| Compound | Symmetry | System | Functional | Remark | Result |
|---|---|---|---|---|---|
| pristine β-Si3N4(0001) | - | surface Si atom (bonded to 3 N, and to P of the adsorbate; 0.3 Å below the adsorbate-free surface's top heavy atom) beside intact adsorbed PH3, adsorbed at a surface density of 0.67 × 10¹⁴ per cm² | r2SCAN ΔSCF on r2SCAN+rVV10 geometries | its lab check passed, but had no case like this; the surface is metastable, as it has a lower form; at best metastable, as a reacted form is lower | Si 2p3/2 XPS peak position on a binding-energy scale zeroed at the adsorbate-free surface's vacuum level and calibrated with one measured line 106.74 eV; Si 2p3/2 CLS relative to the substrate component -0.07 eV; Si 2p3/2 BE shift from the substrate line (initial-state part only) 0.03 eV; final-state contribution to the Si 2p3/2 core-level shift relative to the substrate peak -0.10 eV |
| wurtzite AlN containing 50 at.% erbium relative to total cations | - | zero external stress, single Al24Er24N48 SQS cell, concerted ferroelectric switching via layered hexagonal geometry | r2SCAN+rVV10 | this method missed its lab check; real films switch at far lower fields | E_c (intrinsic, max. path slope, forward) 14.3 MV/cm; backward-switching intrinsic E_c, from the steepest gradient of the energy–polarization path 14.5 MV/cm |
| a free-standing (011) film of 8 cation layers cut from polar orthorhombic (Pca21) ZrO2 | - | polar axis c, with 2 × (OH⁻ added on the positive face and H⁺ added on the negative face) per 38 Å² cell | PBEsol on r2SCAN+rVV10 geometries | not checked against measurements; sensitive to the arrangement of H | electron potential energy in vacuum outside the positive polar surface minus that outside the negative one 0.51 eV |
| undoped tetragonal Hf0.5Zr0.5O2 (P42/nmc) with charge-uncompensated vacancies on 1.56% of O sites | - | Hf16Zr16O63 SQS supercell, one configuration, matched to the polar phase's (001) plane at -2% biaxial strain, own lowest-energy orientation | PBEsol | not checked against measurements | calculated band gap (counting any defect levels) 1.30 eV |
| a-SiO2 (4.1 OH/nm²) | - | reaction O-H* + HfCp(OMe)3 → O-Hf(C5H5)(OMe)2* + MeOH (HfCp(OMe)3 = (cyclopentadienyl)trimethoxohafnium), A = 1.45 nm², P = 10 Pa | transition-state theory on r2SCAN+rVV10 | this method missed its lab check on sticking probabilities; one patch of a glass that a learned potential made; the slab has a lower form | log10 of the net rate per site in s⁻¹ at 150 °C, for this reaction in the absence of competing ones 4.1; log10 of the net rate per site in s⁻¹ at 250 °C, for this reaction in the absence of competing ones 4.1; log10 of the net rate per site in s⁻¹ at 350 °C, for this reaction in the absence of competing ones 3.5; log10 of the net rate per site in s⁻¹ at 450 °C, for this reaction in the absence of competing ones 2.4 |
| ZnO | - | Cu-H pair (Cu_Zn–H_i), charge +1, spin 1/2, about Cs symmetry, nucleus: Zn with 4 O at 1.96 to 1.98 Å, 3.37 Å from the atom with the most spin, mean of 2 alike | HSE06 | the isotropic part lacks core polarization | a_iso(⁶⁷Zn) -1.68 MHz; ⁶⁷Zn dipolar hyperfine coupling T (A∥ = a_iso + 2T) 0.23 MHz |
| solid Sc(C8H16B)(C5HMe4)2 (C8H16B has SMILES [BH2-]1C2CCCC1CCC2, C5HMe4 has SMILES Cc1c(C)c(C)[cH-]c1C) | - | P-1 molecular crystal, primitive cell of 4 formula units, disorder represented by an ordered model | r2SCAN+rVV10//rev-vdW-DF2 | the same calculation in rev-vdW-DF2 missed its lab check on differences between like compounds | sublimation energy excluding zero-point and thermal contributions 150.1 kJ/mol; estimated sublimation enthalpy ΔH_sub at 298 K (static ΔE_sub − 2RT) 145.1 kJ/mol |
| Si44N62H26 model of a-SiN:H with 20% hydrogen content | - | reaction Si-N + H2S → Si-SH + H-N of one molecule with one Si-N bond, a single 1.77 Å bond taken as typical, Si under attack has 1 Si–H and 3 Si–N bonds, leaving N bridges 3 Si with angles of 106° and 126° to the attacked bond | PBE0-D3(BJ) on r2SCAN+rVV10 geometries | the glass is a bond-switching model; the highest of 2 saddles; a higher saddle may lie on the way | calculated E_LUMO − E_HOMO at Γ for the TS cell 5.21 eV |
| Hf0.5Zr0.5O2 + 12.5 at.% Sn (cation basis), orthorhombic Pbca, antipolar | - | zero stress, one Hf14Zr14Sn4O64 special quasirandom structure (SQS) | r2SCAN+rVV10 | not checked against measurements | short lattice constant of the pseudocubic cell 5.010 Å; second-longest pseudocubic lattice parameter 5.063 Å; longest pseudocubic axis 5.232 Å |
| Ge-substituted GaAs (F-43m, 3.7% Ge occupancy on the Ga site, 8.1×10²⁰ cm⁻³) | - | neutral dopants arranged periodically, cell fixed to the undoped r2SCAN cell | r²SCAN | not checked against measurements | calculated bandgap shift caused solely by the dopants' lattice strain -0.052 eV |
| gas-phase dissociation ZrCp(NH2) → Zr(NH2) + Cp | - | - | CCSD(T)//ωB97X-D3(BJ) | not checked against measurements; a ground state's spin is unsure | energy required to break the bond at T = 0 K 4.50 eV |
| gas-phase ion-pair formation e⁻ + ZnCl(OiPr) → Zn(OiPr)⁺ + Cl⁻ + e⁻ | - | - | B2GP-PLYP-D3(BJ)//ωB97X-D3(BJ) | not checked against measurements | E_th (thermochemical, 0 K) 8.96 eV |
| NH3 adlayer on the Sc/Si-terminated ScSi(010) surface (c < a < b) | - | 1.16 nm² of surface per periodic cell | optB88-vdW//rev-vdW-DF2 | not checked against measurements; the program warned about an electronic state | average adsorption energy per adsorbate at a coverage of 5.2 nm⁻² (negative if bound) -1.01 eV; average adsorption energy per adsorbate at a coverage of 6.9 nm⁻² (negative if bound) -0.98 eV; average adsorption energy per adsorbate at a coverage of 7.7 nm⁻² (negative if bound) -0.86 eV |
| Pca2₁ HfO2 with Al on 3.12% and Ta on 3.12% of the cation sites | - | 0 GPa, one Hf30AlTaO64 quasirandom supercell, spatially uniform +P to −P switching, cross-plane oxygen motion through Pbcm | r2SCAN+rVV10 | - | average anion displacement during polarization switching, measured against the cations 0.712 Å; effective charge per anion over the polarization reversal path -2.04 e |
| AlClI adsorbed on Al/Ir-terminated IrAl(110) | - | - | rev-vdW-DF2 | this method missed its lab check; some starts fell apart, so it may be short-lived | formation energy taking Al(s), HCl(g), HI(g) and H2(g) as the reference states -4.24 eV |
| non-polar orthorhombic (Pbcn) HfO2 with Ce on 12.5% of the cation sites, with the dopants filling adjacent cation planes in turn, normal to the polar phase's b axis | - | stress-free, Hf28Ce4O64 cell | r²SCAN | not checked against measurements | energy difference from the polar Pca2_1 phase, E − E(Pca2_1) 16.1 meV per formula unit |
| amorphous SiO2 on amorphous InGaZnO4 | - | O atom (bonded to 1 Ga at 1.86 Å and 2 In at 2.15 to 2.34 Å; 2.8 Å from the defect's centre; 1.6 Å into the amorphous InGaZnO4 from the interface) at an O vacancy with added H (charge +1; 0.4 Å into the amorphous SiO2 from the interface) in a stack | HSE06 | one small model of the interface | IAO partial charge on O in the ground state -0.87 e |
| amorphous In-Ga-Zn-O (In:Ga:Zn = 1:2:1) | - | O atom (bonded to 1 In, 1 Ga and 2 Zn; 3.71 Å from the defect) at an O vacancy (charge 0; the missing O was bonded to 1 In and 2 Ga; nearest metals Ga at 1.4 Å, In at 1.7 Å, Ga at 2.9 Å, Zn at 3.3 Å and Ga at 3.4 Å) | r²SCAN | not checked against measurements; a learned potential made the glass; with the core hole its sign may differ | initial-state chemical shift of the O 1s binding energy from its mean in the defect-free film 0.35 eV; change in the atom's initial-state O 1s binding energy on introducing the defect -0.09 eV |
| MgCl2(10-14) slab | - | reaction Mg(PMe3)2* + 2 Cl* → Mg vacancy + MgCl2(PMe3)2(g) at a top Mg atom (originally bonded to 5 Cl), simulation cell with a 1.56 nm² cross-section parallel to the surface | rev-vdW-DF2//r2SCAN+rVV10 | not checked against measurements; a state may be metastable | energy cost of releasing the etch product from the surface into the gas phase 2.35 eV |
| gas-phase reaction Ru(EtCp)2 + Si(OH)(NH2)3 → Ru(OSi(NH2)3)(EtCp) + EtCpH | - | second reactant: a molecular model of a silanol on nitride; surface modeled: silicon nitride; EtCpH: 1-ethylcyclopentadiene | ωB97X-D3(BJ) | the new group bends back onto the metal, which a surface may not allow | interatomic distance R(Ru-O) of the newly created bond in the first product 2.02 Å; Ru-O Mayer BO (bond formed, product 1) 0.55; Hirshfeld stockholder charge on the first product's ruthenium atom 0.34 e |
| Ni(CH2CHCH2)Cp adsorbed on Ni/Si-terminated NiSi(111) precovered with 2.6 Si per nm² | - | 1.16 nm² cell | rev-vdW-DF2 | - | shortest adsorbate-to-substrate Ni–Si bond distance 2.24 Å; shortest adsorbate-to-substrate C–Si bond distance 1.95 Å; maximum Ni-C bond length within the adsorbate 2.17 Å; longest C-C bond length in the adsorbate 1.50 Å |
| Si3N4 on the polar faces of GaN | - | Ga atom (bonded to 3 N at 1.98 to 2.01 Å and 1 Si at 2.52 Å; 0.0 Å from the defect's centre; 0.5 Å into the GaN from the interface at the Ga face (0001) of GaN) at a Ga dangling bond (backed by three N) (charge -1; 0.5 Å into the GaN from the interface at the Ga face (0001) of GaN) in a stack | HSE06 ΔSCF | atoms' shifts narrowly missed their lab check; one small model of the interface; the defect has rebonded away from its first site | Ga 2p core-level shift relative to the same atom in the defect-free structure -0.43 eV |
| Sn-substituted GaAs (F-43m, 3.7% Sn occupancy on the Ga site, 8.1×10²⁰ cm⁻³) | - | without spin-orbit coupling, periodic arrangement of neutral dopant atoms, undoped bulk r2SCAN cell dimensions | LAK on r2SCAN geometries | the same calculation in HSE06 missed its lab check; the sampled k-points may miss some valleys | increase in the optical gap ΔE_g,opt (undoped host, equal electron density in jellium) 0.651 eV; optical effective mass m*_opt of the dopant-free host with as many extra electrons and a uniform neutralizing background 0.217 m_e; bare plasma frequency ω_p of the dopant-free host with equally many electrons in jellium 2.27 eV |
| the gas-phase dissociation CH2Br2⁻ (in loosely held pieces) → CH2Br + Br⁻ | - | - | ωB97M-V//ωB97X-D3(BJ) | not checked against measurements | dissociation energy D_0 0.33 eV |
| clean NiO(100) slab | - | reaction Ni* + 2 Hacnac(g) → Ni vacancy holding 2 H + Ni(acnac)2(g) (acnac = 4-iminopent-2-en-2-olate) at a top Ni atom (originally bonded to 5 O), simulation cell with a 1.38 nm² cross-section parallel to the surface | rev-vdW-DF2//r2SCAN+rVV10 | r2SCAN+rVV10 missed its lab check on which materials etch | overall reaction energy, normalised to the number of atoms removed -1.08 eV |
| amorphous In-Ga-Zn-O (In:Ga:Zn = 2:1:2) | - | Zn atom (bonded to 3 O and 1 H; to 4 O without the defect; 1.99 Å from the defect) at an O vacancy holding one H (charge -1; as H on metal; the missing O was bonded to 2 In and 2 Zn; nearest metals Zn at 2.0 Å, In at 2.1 Å, In at 2.3 Å, Zn at 2.4 Å and Ga at 2.7 Å) | r²SCAN | such values missed their lab check; a learned potential made the glass; it may ionize in a larger cell; metals trap two of the electrons, and in HSE06 such forms are almost never as stable as charge +1 | ⁶⁷Zn NMR quadrupolar coupling parameter C_Q 20.2 MHz; electric-field-gradient (EFG) asymmetry η 0.71 |
| gas-phase dissociation YH(vinyl)2 → YH(vinyl) + C2H3 | - | - | ωB97M-V//ωB97X-D3(BJ) | not checked against measurements | energy required to break the bond at T = 0 K 3.63 eV |
| a-InGaZnO4 at a low density of 5.24 g/cm³ | - | O atom (neighbours Zn at 1.96 Å (which has 4 O), Zn at 1.98 Å (4 O), In at 2.19 Å (6 O), In at 2.22 Å (4 O); 2.51 Å from the defect) at an O vacancy (charge 0; the missing O was bonded to 2 In and 1 Zn; nearest metals In at 1.6 Å, In at 1.7 Å, Zn at 2.2 Å, Ga at 3.2 Å and Zn at 3.3 Å) | r²SCAN | such values missed their lab check; a learned potential made the glass | ¹⁷O quadrupole coupling C_Q (eQV_zz/h) -2.03 MHz; electric-field-gradient (EFG) asymmetry η 0.69 |
| β-Ga2O3 | - | C interstitial (C_i), charge +2, atom: Ga with 3 O at 1.81 to 1.85 Å and 1 C at 1.96 Å, 2.0 Å from the defect | r2SCAN ΔSCF | such values missed their lab check, which had only other elements | Ga 2p binding energy shift with respect to the corresponding site in the pristine bulk 0.68 eV; Ga 2p XPS chemical shift vs. the mean of all gallium sites in the defect-free crystal 0.73 eV; Ga 2p BE shift due to initial-state effects, relative to the same lattice site in the pristine bulk 0.87 eV; ΔE_B(Ga 2p) due to final-state effects (vs. the same site in the pristine host) -0.19 eV |
| gas-phase dissociation NiF(dmap)⁻ → Ni(dmap) + F⁻ | - | dmap: 1-dimethylamino-2-propoxo | ωB97M-V//ωB97X-D3(BJ) | not checked against measurements | dissociation energy D_0 2.75 eV |
| BaSn | Cmcm | r2SCAN structure, axes c < a < b | r2SCAN + Boltzmann transport with a constant relaxation time | this method missed its lab check on Hall coefficients for a constant mean free path; the mean Hall coefficient's sign depends on the scattering that is assumed; so anisotropic that a polycrystal's value can lie far from the mean | ordinary Hall coefficient R_0 at 295 K in a weak field parallel to a (negative for electron-like carriers) 16.9 ×10⁻¹⁰ m³/C; 295 K ordinary Hall coeff. (low field, B along b, − for electrons, + for holes) 85.9 ×10⁻¹⁰ m³/C; initial slope dρ_H/dB of the ordinary Hall resistivity at 295 K for B ∥ c (negative if electron-like) 1.13 ×10⁻¹⁰ m³/C; direction-averaged ordinary low-field Hall coefficient R_H at 295 K (negative for electrons) 34.6 ×10⁻¹⁰ m³/C |
| chlorinated (-111)-oriented slab of monoclinic HfO2 with 9.2 × 10¹⁴ chlorine atoms per cm² | - | reaction Hf* + 4 Cl* + 2 CH3SH(g) → Hf vacancy + HfCl2(SCH3)2(g) + 2 HCl(g) at a top Hf atom (originally bonded to 4 O and 3 Cl), simulation cell with a 1.31 nm² cross-section parallel to the surface | r2SCAN+rVV10 | this method missed its lab check on which materials etch; includes the strain of a crowded layer; may include a rearrangement of the surface | overall reaction energy, normalised to the number of atoms removed 2.87 eV |